First-principles data

According to HSE06, a neutral nitrogen interstitial (N_i) in VMnGaC (space group #164) (32-atom cell) has a density of states within about 0.4 eV of the Fermi level of 0.333 states/eV per atom, a spin polarisation near the Fermi level of 9.15 % and a largest spin moment on one atom of 2.971 μB. According to r2SCAN+rVV10, a neutral vacant palladium site (VPd) (next to 4 Pd and 8 Zn) in TiPd3Zn2 (space group #123) (24-atom cell) has a density of states within about 0.4 eV of the Fermi level of 0.450 states/eV per atom, a spin polarisation near the Fermi level of 17.74 %, a net spin moment of the cell of 3.014 μB and a largest spin moment on one atom of 0.661 μB. At the PBEsol+D3(BJ) level, silver on the palladium site (AgPd) (4-fold site) in CePd2Al2 (space group #67) (1 in 12) shows a density of states within about 0.4 eV of the Fermi level of 2.055 states/eV per atom, a spin polarisation near the Fermi level of 39.29 %, a net spin moment of the cell of 4.027 μB and a largest spin moment on one atom of 0.564 μB. At the r2SCAN level, chromium on the copper site (CrCu) in B2 PdCu (1 in 16) (remark: doubtful) shows a density of states within about 0.4 eV of the Fermi level of 0.675 states/eV per atom. According to optB88-vdW, ruthenium on the rhodium site (RuRh) in SrRh2O6 (space group #162) (1 in 6) has a density of states within about 0.4 eV of the Fermi level of 0.722 states/eV per atom, a net spin moment of the cell of 0.000 μB and a largest spin moment on one atom of 0.000 μB. According to mBEEF, Ti3RhCo5Ir3 (space group #10) has a density of states within about 0.4 eV of the Fermi level of 0.900 states/eV per atom. According to r2SCAN, a neutral vacant platinum site (Va_Pt) in V6PtNi (space group #200) (32-atom cell) has a density of states within about 0.4 eV of the Fermi level of 1.204 states/eV per atom. According to LDA, Nb2WCrC2 (space group #99) has a density of states within about 0.4 eV of the Fermi level of 0.526 states/eV per atom.